DFT results

We ran DFT-PBEsol on the S_{Cl} defect (2-fold site) in H8CdCuO4Cl4 (space group No. 2) (1/12 substitution) and found that its total spin magnetic moment of the cell is 3.997 μB and its largest local magnetic moment (spin contribution) is 0.685 μB.

When the Zr_{Y} defect (6-fold site) in Y7FeI12 (space group No. 148) (1/14 substitution) is calculated with r2SCAN+rVV10, the total spin magnetic moment of the cell is 1 μB and the largest local magnetic moment (spin contribution) is 1.293 μB.

When the W_{Sn} defect in silver zinc tin sulfide (space group No. 121) (1/4 substitution) is calculated with DFT-r2SCAN, the total spin magnetic moment of the cell is 1.915 μB and the largest local magnetic moment (spin contribution) is 1.033 μB.

When Pb substituting for In in In2MnZr2S6 (space group C2/m) (1 in 6) is calculated with DFT (LDA) (remark: not the ground state), the total spin magnetic moment of the cell is 14 μB and the largest local magnetic moment (spin contribution) is 4.154 μB.